{"compound": "Nb3Au", "space_group": "Pm-3n", "method": "HSE12s", "N(E) within ~0.4 eV of EF [states/eV per atom]": 1.055}
{"compound": "Ni6AuIn3Sn2", "space_group": "Pmm2", "method": "optB88-vdW", "N(E) within ~0.4 eV of EF [states/eV per atom]": 0.621}